HSE06 gives CuSiP2 [I-42d] (-3.6% uniaxial strain along [100]) a computed band gap of 0.00 eV.
PET-OMat-S (machine-learned potential) gives Ca8Rh [Fm-3m] a bulk modulus of 18 GPa.
PET-OMat-S (machine-learned potential) gives La4NiPdN4 [Cmmm] (+1.2% biaxial strain in the (001) plane) an energy relative to the unstrained cell of 3.358 meV/atom and a mean in-plane stress, positive in tension of 2.459 GPa.
MACE-MPA-0 (machine-learned potential) gives Ti<sub>2</sub>HfN<sub>3</sub> [P2<sub>1</sub>/m, #11] a shear modulus (Hill average) of 141.2 GPa, a Young's modulus (Hill average) of 357.3 GPa, a Poisson's ratio (Hill average) of 0.265, a longitudinal speed of sound in a polycrystal of 7.229 km/s, a transverse speed of sound in a polycrystal of 4.085 km/s and an elastic Debye temperature of 620.8 K.